A (100) slab of orthorhombic Ga1 In2 Sb3 (Imm2, no. 44) (6.8 Å film) was studied in r²SCAN, where its electron affinity χ equals 4.4 eV.